monoclinic IGZO (InGaZnO4) (space group No. 10), vacancy-Al pair (VIn–AlGa), Ga and Zn ordered in rows, charge -3, on the In site with 6 O at 2.15 to 2.21 Å; r2SCAN; Bader partial charge q on one zinc atom lying 4.2 Å from the defect center: 1.32 e; Bader partial charge q on one indium atom lying 4.3 Å from the defect center: 1.94 e; Bader partial charge q on one gallium atom lying 4.7 Å from the defect center: 1.92 e; Bader partial charge q on one zinc atom lying 4.8 Å from the defect center: 1.33 e
wurtzite zinc oxide, Ti incorporated on the Zn sublattice (TiZn), charge +2, atom: Zn with 4 O at 1.94 to 2.10 Å, 3.3 Å from the defect; r2SCAN; QTAIM atomic charge of Zn in the ground state: 1.28 e; change in Zn Bader charge relative to the perfect crystal: 0.01 e
cubic hafnium nitride (HfN) (space group No. 225), vacancy-assisted Zn migration, on Hf's site, paired with a vacancy of Hf; r2SCAN; QTAIM (Bader) net atomic charge of Zn at the saddle point: 0.99 e; μ(Zn) at the transition state: 0.0 μB; transition-state relaxation volume: 3.0 Å³; shortest Zn–N separation in the transition-state geometry: 2.01 angstrom
tetragonal titanium trialuminide (TiAl3) (space group No. 139), vacancy-assisted Zn migration, on Al's site, paired with a vacancy of Al; r2SCAN; net atomic charge of Zn from Bader analysis, lowest-energy state: -1.05 e; magnetic moment of Zn in the lowest-energy state: 0.0 μB; relaxation volume Ω_rel of the lowest-energy state: -3.5 Å³; minimum Zn-Al distance in the ground state: 2.66 angstrom; minimum Zn-Ti distance in the ground state: 2.81 angstrom